First-principles data

Si vacancy near the SiO2/4H-SiC interface, with SiO2 on both polar faces, 6.4 Å beneath the SiO2-covered (000-1) C face of 4H-SiC, interface 2, site coordinated to 4 C by HSE06 (remark: one site in one model; this method missed its lab check) -> -1/-2 trap level above the valence band edge of 4H-SiC 2.40 eV, -1/-2 ionization level below the CBM of 4H-SiC 0.74 eV, thermodynamic charge-state transition energy (-1/-2) measured from the valence band top of amorphous SiO2 4.85 eV, E_CBM(a-SiO2) − ε(-1/-2) 2.62 eV, -2/-3 trap level above the valence band edge of 4H-SiC 2.70 eV, -2/-3 ionization level below the CBM of 4H-SiC 0.43 eV